Calculated properties

Within PBE, the (100) facet of CaFeCoAs2 (I-4m2, No. 119) (thickness t = 7.8 Å) (remark: doubtful) is found to have a mean NN distance of 2.424 Å, a distance between the top and bottom atomic planes of the slab of 7.543 Å and a smallest interatomic separation of 2.250 Å.
The (110) facet of LaGaSb2 (C2221, No. 20) (thickness t = 4.3 Å) was studied in PBEsol, where its mean NN distance equals 2.761 Å, its distance between the top and bottom atomic planes of the slab equals 4.519 Å and its smallest interatomic separation equals 2.495 Å.
Within PBEsol, the (001) surface of Au3Cd2 (C2/m) (14.2 Å film) is found to have a mean NN distance of 2.796 Å, a distance between the top and bottom atomic planes of the slab of 12.55 Å and a smallest interatomic separation of 2.723 Å.
Within PBE, the (11-20) surface of GaAlAsSb (P3m1) (6.3 Å film) is found to have a mean NN distance of 2.524 Å, a distance between the top and bottom atomic planes of the slab of 4.921 Å and a smallest interatomic separation of 2.445 Å.
The (11-20) facet of rhombohedral perovskite lanthanum gallate (thickness t = 11.2 Å) was studied in PBE, where its mean NN distance equals 2.049 Å, its distance between the top and bottom atomic planes of the slab equals 10.37 Å and its smallest interatomic separation equals 1.907 Å.
Within PBE, the (100) facet of VNbO4 (I-4m2, No. 119) (thickness t = 7.8 Å) is found to have a mean NN distance of 1.909 Å, a distance between the top and bottom atomic planes of the slab of 6.316 Å and a smallest interatomic separation of 1.807 Å.
Within LDA, the (001) facet of HfZrO4 (HZO) (P21/c, No. 14) (thickness t = 5.3 Å) is found to have a mean NN distance of 1.953 Å, a distance between the top and bottom atomic planes of the slab of 4.193 Å and a smallest interatomic separation of 1.940 Å.
The (010) facet of InGa2AlP4 (Cm, No. 8) (thickness t = 7.8 Å) was studied in PBEsol, where its mean NN distance equals 2.349 Å, its distance between the top and bottom atomic planes of the slab equals 6.541 Å and its smallest interatomic separation equals 2.294 Å.
The (100) facet of InAlN2 (Pna21, No. 33) (thickness t = 8.6 Å) was studied in PBE, where its mean NN distance equals 1.906 Å, its distance between the top and bottom atomic planes of the slab equals 6.865 Å and its smallest interatomic separation equals 1.774 Å.
The (010) facet of TiNbSi4 (Amm2, No. 38) (thickness t = 7.0 Å) was studied in PBEsol, where its mean NN distance equals 2.466 Å, its distance between the top and bottom atomic planes of the slab equals 5.747 Å and its smallest interatomic separation equals 2.370 Å.
The (001) facet of bcc molybdenum (thickness t = 11.1 Å) was studied in PBE, where its mean NN distance equals 2.675 Å, its distance between the top and bottom atomic planes of the slab equals 9.159 Å and its smallest interatomic separation equals 2.632 Å.
A sheet of WMoSSe3 (Cm, No. 8) (2-layer stack) was studied in PBE+D3(BJ), where its mean NN distance equals 2.469 Å, its thickness d from the bottommost to the topmost atom equals 9.710 Å and its avg. interlayer spacing equals 6.304 Å.
Within PBEsol, the (110) facet of Co2GaAl (P4/mmm, No. 123) (thickness t = 8.0 Å) is found to have a mean NN distance of 2.412 Å, a distance between the top and bottom atomic planes of the slab of 6.427 Å and a smallest interatomic separation of 2.368 Å.
Within r²SCAN, a sheet of TaNb3C2S4 is found to have a mean NN distance of 2.334 Å, a thickness d from the bottommost to the topmost atom of 5.603 Å, an a-axis length of 3.288 Å, a b-axis lattice constant of 5.697 Å, an average nearest-neighbor distance around Nb (CN = 6) of 2.369 Å and an average nearest-neighbor distance around Ta (CN = 6) of 2.354 Å.
The (010) surface of Ni2GaAs (Pmc21) (5.8 Å film) was studied in PBE, where its mean NN distance equals 2.311 Å, its distance between the top and bottom atomic planes of the slab equals 3.995 Å and its smallest interatomic separation equals 2.251 Å.
Within PBE, the (110) facet of chalcopyrite lithium indium telluride (thickness t = 11.5 Å) is found to have a mean NN distance of 2.758 Å, a distance between the top and bottom atomic planes of the slab of 9.991 Å and a smallest interatomic separation of 2.674 Å.
A (10-10) film of Pd (palladium) (roughly 9 Å in thickness, outermost Pd sites occupied by Ru) was studied in PBEsol, where its mean NN distance equals 2.627 Å, its thickness d from the bottommost to the topmost atom equals 6.847 Å and its nearest-neighbour distance from a substitution site to the rest of the slab equals 2.627 Å.
A (110) film of BeOs2Si (about 8 Å thick, orientation given in the ordered crystal's axes, with cadmium in place of the outermost beryllium) was studied in PBEsol, where its mean NN distance equals 2.473 Å, its thickness d from the bottommost to the topmost atom equals 8.227 Å and its nearest-neighbour distance from a substitution site to the rest of the slab equals 2.765 Å.
The (110) facet of AlN (aluminum nitride) (F-43m, No. 216) (thickness t = 6.2 Å) was studied in PBE, where its mean NN distance equals 1.832 Å, its distance between the top and bottom atomic planes of the slab equals 4.644 Å and its smallest interatomic separation equals 1.795 Å.
The (110) facet of chalcopyrite copper gallium diselenide (I-42d, No. 122) (thickness t = 6.0 Å) was studied in PBE, where its mean NN distance equals 2.399 Å, its distance between the top and bottom atomic planes of the slab equals 4.617 Å and its smallest interatomic separation equals 2.368 Å.
Within PBE, the (11-20) facet of Mg4TeSe3 (R3m, No. 160) (thickness t = 6.5 Å) is found to have a mean NN distance of 2.566 Å, a distance between the top and bottom atomic planes of the slab of 5.030 Å and a smallest interatomic separation of 2.512 Å.
Within PBEsol, the (001) facet of B1 scandium monoselenide (thickness t = 5.4 Å) is found to have a mean NN distance of 2.683 Å, a distance between the top and bottom atomic planes of the slab of 3.287 Å and a smallest interatomic separation of 2.683 Å.
Within PBE, a (10-11) film of Sb (antimony) (roughly 11 Å in thickness, outermost Sb sites occupied by In) is found to have a mean NN distance of 2.863 Å, a thickness d from the bottommost to the topmost atom of 8.380 Å and a nearest-neighbour distance from a substitution site to the rest of the slab of 2.794 Å.
Within PBE+D3(BJ), a sheet of HfSnS2Se2 (P2/m, No. 10) (1 ML) is found to have a mean NN distance of 2.608 Å, a thickness d from the bottommost to the topmost atom of 3.285 Å, an a-axis length of 3.683 Å and a b-axis lattice constant of 6.473 Å.